compound; case; functional; remark; result
α-cristobalite SiO₂(101) with a single-silanol density of 4.9 nm⁻²; "band of the O-H stretch of weakly hydrogen-bonded OH bonded to Si (mixed with the O-H stretch of OH bonded to Si; the higher in wavenumber of 2 such; one mode per cell) at the reacting site after the step O-SiMe3* + AlMe3 → O-AlMe2* + SiMe4 (earlier: SiMe3(NMe2) binds at O-H and loses NMe2 as HNMe2), 1.6 nm² cell"; GGA-PBEsol; "not checked against measurements; the product may have lower forms"; infrared intensity per cell for polarization perpendicular to the surface 0.6 km/mol
clean Mo(110) surface; band of the scissor of CH2 bonded to C and S (one mode per cell) at the reacting site after the step EtSH → SEt* + H* (EtSH dissociates at a bond to H), 1.1 nm² cell; GGA-PBEsol; "not checked against measurements; the product may have lower forms"; infrared intensity per cell for polarization perpendicular to the surface 1.0 km/mol
otherwise adsorbate-free Si(001)(2×1); band of the bend of CH bonded to three Si (2 modes per cell) at the reacting site before the step Cl* + H* → HCl(g) (at neighbouring atoms of two dimers in one row (Si-Cl and C-H)), 2.4 nm² cell; r2SCAN+rVV10; not checked against measurements; infrared intensity per cell for polarization perpendicular to the surface 0.3 km/mol
hydroxyl-terminated monoclinic HfO₂(1̄11) with 2.3 terminal and 2.3 bridged OH per nm²; band of the Mo-O stretch of O bonded to Hf and Mo (one mode per cell) at the reacting site after the step O-MoO2Cl* + H2O → O-MoO2(OH)* + HCl (earlier: MoO2Cl2 binds at O-H and loses Cl as HCl), 1.3 nm² cell; r2SCAN+rVV10; "not checked against measurements; the product may have lower forms"; infrared intensity per cell for polarization perpendicular to the surface 22 km/mol
clean Ru(0001) surface; "band of the skeletal bend at N bonded to two C and two Ru (mixed with the rock of CH3 bonded to N; symmetric Ru-N stretch of N bonded to two C and two Ru; the highest in wavenumber of 3 such; one mode per cell) at the reacting site before the step NMe2* → NMe* + CH3* (earlier: NMe2 is adsorbed alone), 1.0 nm² cell"; r2SCAN+rVV10; not checked against measurements; infrared intensity per cell for polarization perpendicular to the surface 0.1 km/mol
β-Si₃N₄(0001) with NH₂ and NH coverages of 6.0 and 6.0 nm⁻²; band of the N-H stretch of weakly hydrogen-bonded NH bonded to two Si (one mode per cell) at the reacting site after the step N-H* + N-HfCl3* → (N)2HfCl2* + HCl (earlier: HfCl4 binds at N-H and loses Cl as HCl), 1.5 nm² cell; GGA-PBEsol; "not checked against measurements; another conformer than in r2SCAN+rVV10; the product may have lower forms; rough, from few k-points"; absolute IR intensity A per cell (E ∥ surface, both directions summed) 210 km/mol
clean Ir(111) surface; "band of the C-H stretch of CH3 bonded to N (the higher in wavenumber of 2 such; 2 modes per cell) at the reacting site after the step SiMe3* → SiMe2* + Me* (earlier: SiMe3(NMe2) dissociates at its bond to NMe2), 1.0 nm² cell"; r2SCAN+rVV10; "not checked against measurements; the product may have lower forms"; infrared intensity per cell for polarization perpendicular to the surface 27 km/mol
OH/H-terminated Ge(100)-(2×1) (one of each per dimer, all OH on the same side of the dimer row); "band of the twist of CH2 bonded to C and N (mixed with the wag of CH2 bonded to C and N; the higher in wavenumber of 2 such; one mode per cell) at the reacting site after the step O-H* + Hf(NEtMe)4 → O-Hf(NEtMe)3* + HNEtMe, 1.3 nm² cell"; r2SCAN+rVV10; "not checked against measurements; the product may have lower forms"; infrared intensity per cell for polarization perpendicular to the surface 7.4 km/mol
clean W(110) surface; "band of the antisymmetric W-C stretch of C bonded to O and three W (mixed with the skeletal bend at C bonded to O and three W; the lower in wavenumber of 2 such; one mode per cell) at the reacting site after the step Mo(CO)6 → Mo(CO)5* + CO*, 1.1 nm² cell"; r2SCAN+rVV10; "not checked against measurements; the product may have lower forms"; infrared intensity per cell for polarization perpendicular to the surface 0.4 km/mol
hydroxylated (0001) surface of hexagonal La₂O₃ with 10.0 OH groups per square nanometer; "band of the bend of OH bonded to two La (the highest in wavenumber of 3 such; one mode per cell) at the reacting site before the step O-H* + HfCl4 → O-HfCl3* + HCl, 1.2 nm² cell"; GGA-PBEsol; "not checked against measurements; one of several forms of this termination; rough, from few k-points"; absolute IR intensity A per cell (E ∥ surface, both directions summed) 220 km/mol
amorphous InGaZnO₄ surface carrying 6.9 × 10¹⁴ OH/cm²; "band of the bend of OH bonded to Ga (the higher in wavenumber of 2 such; one mode per cell) at the reacting site before the step O-H* + AlMe3 → O-AlMe2* + CH4, 1.2 nm² cell"; GGA-PBEsol; "not checked against measurements; one small patch, and a learned potential made the glass"; infrared intensity per cell for polarization perpendicular to the surface 21 km/mol
hydroxyl-covered (0001) face of alpha-Al₂O₃ with 15.3 bridged OH groups/nm²; "band of the bend of OH bonded to two Al (the highest in wavenumber of 3 such; one mode per cell) at the reacting site after the step O-H* + O-MoF5* → (O)2MoF4* + HF (earlier: MoF6 binds at O-H and loses F as HF), 1.4 nm² cell"; rev-vdW-DF2; "not checked against measurements; the product may have lower forms"; infrared intensity per cell for polarization perpendicular to the surface 0.3 km/mol